Simulation summary

CoMnNbPt (Pmmm) by LDA -> volume 12.8 Å³ per atom
CdSr2MnO5 (Immm) by vdW-DF2 (remark: not the ground state) -> volume 14.7 Å³ per atom